Simulation summary

We ran HSE06 on LiCa7La16Sn8O48 (space group P-1) and found that its calculated E_g is 0.00 eV.
We ran r2SCAN on orthorhombic CoNi2Si3 (space group Cmmm) (remark: the magnetic order is undecided) and found that its magnetization M is 0.05 μB/atom.